- In-Zn-O in the amorphous phase (In:Zn at. ratio 1:1), Zn atom (bonded to 4 O; 3.21 Å from the defect) at interstitial H (charge -1; as H on metal; nearest metals Zn at 1.8 Å, In at 1.9 Å, Zn at 2.0 Å, Zn at 3.0 Å and In at 3.1 Å): r2SCAN (remark: such values missed their lab check; a learned potential made the glass; it may ionize in a larger cell; usually not the lowest form at this charge; the sign means little, as η is near 1) ⁶⁷Zn quadrupolar coupling constant C_Q 14.5 MHz, electric field gradient asymmetry parameter 0.94
- interstitial C at the asymmetric 33.6° grain boundary (-2 -13 5)/(-3 -3 2) (Σ33) in bcc Mo, site ranked 8 of 76 from the most stable by a learned potential, 0.72 solute atoms per nm²: r2SCAN nearest-neighbour C–Mo spacing (minimum) 2.07 angstrom, carbon solute charge by Bader partitioning -1.45 e, C solute Voronoi volume 10.6 Å3
- W in Im-3m, jump of one solute V atom into a neighboring W vacancy, 2.74 Å jump with fractional vector 0.5, 0.5, 0.5: r2SCAN + a wind-force scattering model (remark: this method missed its lab check; the calculated sign isn't robust; its sign is often wrong in transition metals) wind effective valence times resistivity, K, with the current parallel to the atomic jump (negative sign for a wind force along the electron flow) 19 μΩ cm
- clean monoclinic HfO2(-111) surface, etch step *Hf + *OH + HCl(g) → *Hf-Cl + H2O(g) (HCl turning OH into H2O; once the site has reacted with 1 HCl), 1.31 nm² cell: rev-vdW-DF2//r2SCAN+rVV10 (remark: not checked against measurements) energy of adsorption before the reaction step (negative if bound) -0.45 eV, ΔE_rxn (separated reactants → adsorbed products, before desorption) -0.72 eV
- adsorbate-free amorphous InGaZnO4, etch step *OH + *OH → *O + H2O(g) (H2O forming from OH and a neighbouring OH; once the site has reacted with 2 HF), 1.16 nm² cell: r2SCAN+rVV10 (remark: one patch of a glass that a learned potential made; the saddle covers only a later part of the step) qTS(In) of the reacting atom (Bader) 1.92 e, qTS(Ga) of the reacting atom (Bader) 1.91 e, qTS(H) of the reacting atom (Bader) 0.64 e
- OH-terminated α-Al2O3(0001) with 15.3 bridging OH nm⁻², band of the bend of OH bonded to two Al (one mode per cell) at the reacting site after the step O-H* + SiH3(NSi2H6) → O-SiH3* + disilazane, 1.4 nm² cell: r2SCAN+rVV10 (remark: such values missed their lab check in r2SCAN+rVV10; the product may have lower forms) ω_harm 873 cm-1, vibrational wavenumber in the harmonic approximation with hydrogen exchanged for deuterium 680 cm-1
- gaseous GeCl2(OMe2), name: dichloro(dimethyl ether)germanium: ωB97M-V without VV10//ωB97X-D3(BJ) electric dipole moment 4.87 D
- zincblende GaP, P-site vacancy, in its lowest form at each charge: HSE06 (remark: not checked against measurements) formation enthalpy change ΔHf of the defect (q = +3, EF = E_VBM) at -1.5% hydrostatic volumetric strain 179 meV, formation enthalpy change ΔHf of the defect (q = +3, EF = E_VBM) at +1.5% hydrostatic volumetric strain -182 meV, formation energy shift for q = +3 at EF = EV under +2% in-plane biaxial strain on (001), energetically preferred orientation 95 meV, strain-induced shift in formation energy for the lowest-energy defect orientation, uniaxial stress along [110], -1% strain, q = +3, EF = E_VBM 242 meV, strain-induced shift in formation energy for the lowest-energy defect orientation, uniaxial stress along [110], +1% strain, q = +3, EF = E_VBM 29 meV
- gas-phase reaction Si(CH3)3(N(CH3)2) → SiH(CH3)3 + CH3NCH2: transition-state theory on ωB97M(2)//PBE0-D3(BJ) with Lindemann falloff (remark: the same calculation in ωB97M-V missed its lab check on main-group rates) base-10 logarithm of the reaction rate constant in s⁻¹ at 300 °C in N2 at 100 Pa -18.7
- yttrium and niobium co-doped tetragonal-phase Hf0.5Zr0.5O2 (P42/nmc), at 12.5% and 12.5% of cation sites, respectively, stress-free, one quasi-random Hf12Zr12Y4Nb4O64 cell: HSE06 on r2SCAN+rVV10 geometries (remark: not checked against measurements) highest occupied electronic level measured from that of the polar Pca2_1 structure, with energies lined up at the anions -0.11 eV, ΔE_CBM vs polar Pca21 phase (anion alignment) 0.16 eV
- reaction Rh(EtCp)(CO)2* + H* → Rh(CO)2* + EtCpH* on Rh(111), EtCpH: 1-ethylcyclopentadiene: rev-vdW-DF2 (remark: this method puts whole depositions too far uphill) ΔE of reaction with adsorbates at infinite separation -0.13 eV
- HfO2:Te (Pca2₁, Te on 6.25% of cation sites), stress-free, one quasi-random Hf30Te2O64 cell: HSE06 (remark: not checked against measurements) calculated Eg (counting any defect levels) 4.88 eV
- an isolated pair of neutral He and Ba atoms, lowest electronic state found, relative to the separate atoms: scalar-relativistic ωB97M-V (remark: not checked against measurements) pair interaction energy at an interatomic distance of 1.4 Å 8.776 eV, pair interaction energy at an interatomic distance of 1.5 Å 6.336 eV, pair interaction energy at an interatomic distance of 1.6 Å 4.559 eV, pair interaction energy at an interatomic distance of 1.8 Å 2.364 eV, pair interaction energy at an interatomic distance of 2 Å 1.270 eV, pair interaction energy at an interatomic distance of 2.2 Å 0.740 eV
- EtCp* + O* → cyclo[C(CH2CH2)CHCHCHCH]* + OH* on Ru(10-11): harmonic transition-state theory on RPBE//rev-vdW-DF2 log10 of the forward rate constant in s⁻¹ at 200 °C, per site at unit coverages -3.9, log10 of the forward rate constant in s⁻¹ at 300 °C, per site at unit coverages -1.0, log10 of the forward rate constant in s⁻¹ at 400 °C, per site at unit coverages 1.0, log10 of the backward rate constant in site⁻¹ s⁻¹ at 300 °C and unit coverages 3.3
- hexagonal SrAlSi in P-6m2, #187, r2SCAN structure: r2SCAN + SOC average Fermi velocity 6.42 ×10⁵ m/s
- process MoO2Cl(g) + e⁻ → MoO2(g) + Cl⁺(g) + 2e⁻: r2SCAN-D4//ωB97X-D3(BJ) (remark: not checked against measurements) thermochemical threshold at 0 K 17.66 eV
- complex formed between HN(CH3)2 and Si(O)(OSiH3)3 in the gas phase before they react to yield CH3NHCH2 and Si(OH)(OSiH3)3, doublet; second reactant: a molecular model of a non-bridging oxygen, which is an Si-O radical; surface modeled: silica: ωB97X-D3(BJ) entropy relative to the separated reactants at 298 K and 1 bar -186.0 J/(mol K), d(N–O) of the additional bond between the reactants 2.13 angstrom, Mayer bond order for the additional inter-reactant N-O bond 0.36, net charge of the first reactant fragment from Hirshfeld population analysis 0.41 e, fragment spin population of reactant 1 0.52
- interstitial H in amorphous Ga-Zn oxide (Ga:Zn = 5:1), Fermi level at the conduction band minimum, against ½H2: HSE06 (remark: a learned potential made the glass; not checked against measurements) standard deviation of the formation energy over sites, charge state +1 0.21 eV, σ(E_form) over sites (q = -1, hydride only at q = -1) 0.31 eV
- low-density non-crystalline SiO2, one CO2 molecule, at one cell's lowest site, centred 3 Å from the nearest atom of the undisturbed glass, closest contact C to O 3.01 Å, at rest: r2SCAN+rVV10 (remark: the glass is a bond-switching model) highest harmonic normal-mode frequency of the gas species with the glass network fixed 2420 cm-1, harmonic wavenumber ν̃ of the 2nd highest guest mode in a rigid glass matrix 1360 cm-1, 3rd highest harmonic vibrational wavenumber of the guest in the rigid glass 640 cm-1, guest harm. vib. freq. (4th highest, glass fixed) 640 cm-1, guest harm. vib. freq. (5th highest, glass fixed) 100 cm-1, guest harm. vib. freq. (6th highest, glass fixed) 80 cm-1
- polar orthorhombic HfO2 (S.G. 29, Pca21), 3.12% O site vacancies, uncompensated, stress-free, Hf32O62 cell, uniform polarization reversal through the tetragonal structure: r2SCAN+rVV10 (remark: not checked against measurements) switching barrier Eb 80.4 meV per formula unit, energy of the switched state relative to the initial state, with the dopant sites unchanged 0.0 meV per formula unit, spontaneous polarisation along c, taken as half the switched charge 55.3 μC/cm²
- reaction of HF with Si(OH)2F–OSiH3 (model compound for SiO2) that cleaves the Si–O linkage in aqueous solution, 3 further explicit waters, etchant at 1 mol/L, associative path: LC-ωPBE-D3(BJ)/SMD//B3LYP-D4 (remark: this method missed its lab check; the change with temperature is unreliable) common logarithm of the transition-state theory (TST) rate per bond per second in 1 molar etchant at 80 °C 4.4
- cubic Al in Fm-3m, #225, O-S pair, with O interstitial and S substituting off-center for Al,, 108-site supercell: PBEsol on rescaled r2SCAN geometries (remark: not checked against measurements; takes r2SCAN's k-mesh correction, which is too large for this functional; may include binding to the vacancy beside S; only an order of magnitude, with no vibrational entropy) log10 of the equilibrium association constant K = [XY]/([X][Y]) in dilute solution at 100 °C (pair and free-solute concentrations per host atom) 3.9, log10 of the equilibrium association constant K = [XY]/([X][Y]) in dilute solution at 400 °C (pair and free-solute concentrations per host atom) 2.4
- pristine Cu(111), (cyclopentadienyl)tris(dimethylamido)hafnium adsorbed on a full inhibitor layer of ethanol (bound by EtOH → C2H5O* + ½ H2; 4.7 per nm²), less one molecule per cell,, 1.48 nm² cell: optB88-vdW//r2SCAN+rVV10 (remark: not checked against measurements; the inhibitors move aside, over an unknown barrier) energy of molecular adsorption, with negative values meaning bound -1.03 eV
- Cd–Re pair (neutral atoms, isolated), lowest electronic state found, relative to the separate atoms: scalar-relativistic ωB97M-V (remark: not checked against measurements) pair interaction energy at an interatomic distance of 0.4 Å 8015.4 eV, pair interaction energy at an interatomic distance of 0.45 Å 5535.5 eV, pair interaction energy at an interatomic distance of 0.5 Å 3931.6 eV, pair interaction energy at an interatomic distance of 0.6 Å 2139.3 eV, pair interaction energy at an interatomic distance of 0.7 Å 1226.7 eV, pair interaction energy at an interatomic distance of 0.8 Å 718.1 eV
- the gas-phase reaction BH2OCH(CH2N(CH3)2)(CH3) → BH2OCHCH2N(CH3)2 + CH3: r2SCAN+rVV10//PBE0-D3(BJ) (remark: not checked against measurements) reaction enthalpy at 298 K 312.4 kJ mol⁻¹
- dissociation of adsorbed SiCl3 to adsorbed SiCl2 and Cl on Sc/Si-terminated ScSi(010) (unit cell with c < a < b): r2SCAN+rVV10//rev-vdW-DF2 (remark: the same calculation in rev-vdW-DF2 missed its lab check; the program warned about an electronic state; the saddle has no imaginary mode on a rigid slab; the barrier may be too low, as DFT didn't follow the whole path) transition-state energy relative to the adsorbed reactant 0.01 eV
- bare Co(0001) surface, S atom (bonded to H and C, and to 2 Co of the surface) of intact adsorbed MeSH, coverage 1.19 per nm²: r2SCAN ΔSCF on r2SCAN+rVV10 geometries (remark: its lab check passed, but had no case like this; at best metastable, as a reacted form is lower) sulfur 2p3/2 electron binding energy below the Fermi level after calibration against a single experimental peak 163.98 eV
- F⁻-induced Si–Si bond scission in the silicon model cluster SiH2(OH)–SiF3 in water, 3 further explicit waters, etchant at 1 mol/L, associative path: DLPNO-CCSD(T)/CBS//B3LYP-D4 plus ωB97M-V/SMD solvation (remark: this method missed its lab check) Gibbs energy of the fourth transition state relative to the separated reactants (Si-O forms and H transfer, 25 °C) 18.7 kJ/mol, product-complex free energy at 25 °C, referenced to the free reactants -75.3 kJ mol⁻¹
- MoF6 + AlI3 → MoF5I + AlFI2 TS (ligand exchange, gas phase), singlet path, step 1 of 2: ωB97X-V imaginary-mode wavenumber (magnitude) 61 cm-1, net charge of the first reactant fragment from Hirshfeld population analysis 0.22 e
- Lu dopant on the Ga sublattice at the (10-10)-plane 180° domain wall in wurtzite GaN, the zigzag inversion boundary IDB*, charge 0, one defect per 99 Å² of wall: PBEsol on r2SCAN+rVV10 geometries (remark: not checked against measurements) defect binding energy at the domain wall, where positive values favor binding 0.091 eV, absolute value of the defect energy difference between the two domains 0.000 eV
- H-terminated 4H-SiC(000-1), neutral N atom on Si's site, 0.98 nm² cell: RPBE//r2SCAN+rVV10 (remark: r2SCAN+rVV10 missed its lab check; includes a rearrangement of the surface; the dopant has lost some of that site's bonds) segregation energy from the sixth atomic layer to the second atomic layer (negative if favourable) -0.84 eV, segregation energy from the sixth atomic layer to the fourth atomic layer (negative if favourable) -0.08 eV
- In-Ga-O in the amorphous phase (In:Ga at. ratio 1:2), Ga atom (bonded to 5 O; 3.24 Å from the defect) at an O vacancy holding two H (charge 0; as two H on metals; the missing O was bonded to 1 In and 2 Ga; nearest metals Ga at 1.9 Å, In at 2.4 Å, In at 3.1 Å, Ga at 3.3 Å and Ga at 3.4 Å): r2SCAN (remark: such values missed their lab check; a learned potential made the glass; includes a lasting rearrangement of the glass) ⁷¹Ga quadrupolar coupling constant C_Q -10.0 MHz, electric field gradient asymmetry parameter 0.49